{"compound": "an isolated pair of neutral O and Cr atoms", "system": "lowest electronic state found, classical scattering by the repulsive part of the potential, by centre-of-mass energy", "method": "scalar-relativistic MP2", "remark": "not checked against measurements", "momentum-transfer cross section (at 100 eV) [Å²]": 1.95, "momentum-transfer cross section (at 300 eV) [Å²]": 1.17, "momentum-transfer cross section (at 1000 eV) [Å²]": 0.579, "momentum-transfer cross section (at 3000 eV) [Å²]": 0.242}
{"compound": "isolated Pd⁰–Cs⁰ atom pair", "system": "lowest state found, classical two-body scattering using the repulsive portion of V(R), COM collision energy", "method": "scalar-relativistic CCSD(T)", "remark": "not checked against measurements", "momentum-transfer cross section (at 100 eV) [Å²]": 5.34, "momentum-transfer cross section (at 300 eV) [Å²]": 3.56}
{"compound": "isolated C⁰–Pd⁰ atom pair", "system": "lowest state found, classical two-body scattering using the repulsive portion of V(R), COM collision energy", "method": "scalar-relativistic CCSD(T)", "remark": "not checked against measurements", "momentum-transfer cross section (at 100 eV) [Å²]": 2.33, "momentum-transfer cross section (at 300 eV) [Å²]": 1.44, "momentum-transfer cross section (at 1000 eV) [Å²]": 0.707, "momentum-transfer cross section (at 3000 eV) [Å²]": 0.310}
{"compound": "isolated V⁰–Hf⁰ atom pair", "system": "lowest state found, classical two-body scattering using the repulsive portion of V(R), COM collision energy", "method": "scalar-relativistic LDA", "remark": "not checked against measurements", "momentum-transfer cross section (at 100 eV) [Å²]": 3.84, "momentum-transfer cross section (at 300 eV) [Å²]": 2.52, "momentum-transfer cross section (at 1000 eV) [Å²]": 1.46, "momentum-transfer cross section (at 3000 eV) [Å²]": 0.791}
{"compound": "isolated F⁰–W⁰ atom pair", "system": "lowest state found, classical two-body scattering using the repulsive portion of V(R), COM collision energy", "method": "scalar-relativistic PBE0", "remark": "not checked against measurements", "momentum-transfer cross section (at 100 eV) [Å²]": 2.91, "momentum-transfer cross section (at 300 eV) [Å²]": 1.81, "momentum-transfer cross section (at 1000 eV) [Å²]": 0.971, "momentum-transfer cross section (at 3000 eV) [Å²]": 0.480}
{"compound": "isolated He⁰–Na⁰ atom pair", "system": "lowest state found, classical two-body scattering using the repulsive portion of V(R), COM collision energy", "method": "scalar-relativistic PBE0", "remark": "not checked against measurements", "momentum-transfer cross section (at 100 eV) [Å²]": 0.970, "momentum-transfer cross section (at 300 eV) [Å²]": 0.355, "momentum-transfer cross section (at 1000 eV) [Å²]": 0.111, "momentum-transfer cross section (at 3000 eV) [Å²]": 0.0312}
{"compound": "isolated F⁰–Mo⁰ atom pair", "system": "lowest state found, classical two-body scattering using the repulsive portion of V(R), COM collision energy", "method": "scalar-relativistic CCSD(T)", "remark": "not checked against measurements", "momentum-transfer cross section (at 100 eV) [Å²]": 2.68, "momentum-transfer cross section (at 300 eV) [Å²]": 1.64, "momentum-transfer cross section (at 1000 eV) [Å²]": 0.851}
{"compound": "isolated Na⁰–Se⁰ atom pair", "system": "lowest state found, classical two-body scattering using the repulsive portion of V(R), COM collision energy", "method": "scalar-relativistic ωB97M-V", "remark": "not checked against measurements", "momentum-transfer cross section (at 100 eV) [Å²]": 2.97, "momentum-transfer cross section (at 300 eV) [Å²]": 1.75, "momentum-transfer cross section (at 1000 eV) [Å²]": 0.859, "momentum-transfer cross section (at 3000 eV) [Å²]": 0.390}
{"compound": "isolated Cr⁰–Tl⁰ atom pair", "system": "lowest state found, classical two-body scattering using the repulsive portion of V(R), COM collision energy", "method": "scalar-relativistic MP2", "remark": "not checked against measurements; less sure, as one determinant describes the pair poorly", "momentum-transfer cross section (at 100 eV) [Å²]": 4.82}
{"compound": "system of two uncharged Mg atoms in free space", "system": "lowest state found, classical two-body scattering using the repulsive portion of V(R), COM collision energy", "method": "scalar-relativistic LDA", "remark": "not checked against measurements", "momentum-transfer cross section (at 100 eV) [Å²]": 2.37, "momentum-transfer cross section (at 300 eV) [Å²]": 1.32, "momentum-transfer cross section (at 1000 eV) [Å²]": 0.530, "momentum-transfer cross section (at 3000 eV) [Å²]": 0.211}
{"compound": "isolated Ge⁰–Hg⁰ atom pair", "system": "lowest state found, classical two-body scattering using the repulsive portion of V(R), COM collision energy", "method": "scalar-relativistic PBE0", "remark": "not checked against measurements", "momentum-transfer cross section (at 100 eV) [Å²]": 4.85, "momentum-transfer cross section (at 300 eV) [Å²]": 3.17, "momentum-transfer cross section (at 1000 eV) [Å²]": 1.79, "momentum-transfer cross section (at 3000 eV) [Å²]": 0.987}
{"compound": "an isolated pair of neutral Ta and Au atoms", "system": "lowest electronic state found, classical scattering by the repulsive part of the potential, by centre-of-mass energy", "method": "scalar-relativistic PBE0", "remark": "not checked against measurements", "momentum-transfer cross section (at 100 eV) [Å²]": 5.41, "momentum-transfer cross section (at 300 eV) [Å²]": 3.64, "momentum-transfer cross section (at 1000 eV) [Å²]": 2.20, "momentum-transfer cross section (at 3000 eV) [Å²]": 1.30}